Relaxed structures from a DFT study of the gas-phase protolysis CuI + (CH3)3CNH2 → Cu((CH3)3CNH) + HI

They can include metastable forms and fragments. Learned potentials proposed many of the starting structures.

The reactants' complex (4 C, 1 Cu, 11 H, 1 I and 1 N atoms, singlet), relaxed in ωB97X-D3(BJ):
18
pbc="F F F"
Cu -1.468 -0.513 2.061
I -2.916 -2.064 3.14
C -1.026 -0.115 -1.083
H -1.599 0.811 -1.252
H -1.689 -0.848 -0.597
H -0.73 -0.514 -2.065
C 0.212 0.153 -0.226
C 1.134 1.172 -0.903
H 2.015 1.388 -0.276
H 1.495 0.786 -1.869
H 0.605 2.119 -1.096
C 0.961 -1.148 0.068
H 1.824 -0.968 0.729
H 1.337 -1.59 -0.867
H 0.299 -1.881 0.556
N -0.263 0.702 1.086
H -0.735 1.59 0.925
H 0.544 0.921 1.668
